DFT results

## monolayer In₂S₂Se in the α-In₂Se₃ structure with atomic sequence S–In–Se–In–S from bottom to top, relaxation started from the polar configuration with the tetrahedral metal site below the octahedral one
r2SCAN+rVV10 results
remark: another form is lower than the polar one
lattice constant: 3.912 Å